We ran MACE-MPA-0 (machine-learned potential) on CrTaNb₂N₄ (chromium tantalum niobium nitride) [R-3m] and found that its bulk modulus K is 294 GPa.